[PBEsol] AlInO3 (R3c), +0.8% biaxial strain in the (0001) plane: ε⊥ (normal to the (0001) plane) = -0.580 %
[r2SCAN+D3(BJ)-ATM] TiSiO₄ (P4̄2₁m, no. 113), at the lattice parameters of GeSiO₄: G_Hill = 145.6 GPa, Hill-averaged Young's modulus = 383.8 GPa, elastic modulus C11 = 410.3 GPa, elastic modulus C12 = 340.2 GPa, elastic modulus C13 = 244.2 GPa
[PBE+D3(BJ)] Sb₄SeTe₅ (Cm, no. 8), under 4 GPa pressure: d_max from Sb to its first coordination shell = 3.128 Å, relative change in volume ΔV/V0 = -8.827 %
[PBEsol] SiSn (Cm, no. 8): volume = 26.8 Å³ per atom